DFT results

| Compound | Space group | Functional | Remark | K_0 [GPa] |
|---|---|---|---|---|
| rhombohedral CoNbSi | R-3m, No. 166 | r²SCAN | - | 186 |
| monoclinic ZnAg2GeSe2Te2 | C2, No. 5 | PET-OMat-S (machine-learned potential) | - | 43 |
| rhombohedral LiNi2AgSc4 | R-3m, No. 166 | r²SCAN | - | 86 |
| rhombohedral Rh3CoSb4S4 | R3, No. 146 | PET-OMat-S (machine-learned potential) | - | 120 |
| hexagonal LaHI2 | P63/mmc, No. 194 | vdW-DF | - | 17 |
| orthorhombic ordered Sn0.25Ge0.125Si0.625 | Ima2, No. 46 | PET-MAD-S 1.6 (machine-learned potential) | - | 69 |
| trigonal NbZrHfSe6 | P3m1, No. 156 | PET-OMat-S (machine-learned potential) | doubtful: it relaxed to a cell whose proportions differ from the given one's by over 8% | 84 |
| Cs2ScI5 | P4/mmm | r²SCAN | - | 9 |